## reaction SiH3CH3* → CH3* + SiH3* on Co/Si-terminated CoSi(100) precovered with 3.2 Me-amd per nm², 1.56 nm² cell, Me-amd: N,N'-dimethylacetamidinate
rev-vdW-DF2 results
remark: the layer has a lower arrangement that the search missed
dTS(C-Si), breaking bond: 2.46 Å
TS imaginary mode frequency with a frozen slab (absolute value): 169 1/cm
net adsorbate charge at the transition state from Bader analysis: -0.30 e
zero-point energy correction to the forward activation energy: -0.08 eV

## reaction SiCH2CHCH2* → CH2CHCH2* + Si* on Ni/Si-terminated NiSi(010) (axes b < a < c)
rev-vdW-DF2 results
remark: the barrier may be too low, as DFT didn't follow the whole path
dTS(C-Si), breaking bond: 2.65 Å
TS imaginary mode frequency with a frozen slab (absolute value): 24 1/cm
net adsorbate charge at the transition state from Bader analysis: -0.20 e
zero-point energy correction to the forward activation energy: -0.01 eV

## the reaction SiH3CH3* → CH3* + SiH3* on Si-terminated tetragonal WSi2(112) precovered with 4.0 N(CH3)2 per nm², 1.24 nm² cell
rev-vdW-DF2 results
remark: the barrier may be too low, as DFT didn't follow the whole path
dTS(C-Si), breaking bond: 2.58 Å
TS imaginary mode frequency with a frozen slab (absolute value): 487 1/cm
net adsorbate charge at the transition state from Bader analysis: -0.34 e
zero-point energy correction to the forward activation energy: -0.09 eV